First-principles data

With r2SCAN, we obtain for Os₂Si₃C (I-4m2) a crystallographic density D_x of 10.92 g cm⁻³, a signed distance to the hull of all other phases (positive above) of 463 meV/atom, an E_coh per atom of 6.22 eV per atom and a DOS(E_F) of 0.19 per eV per atom.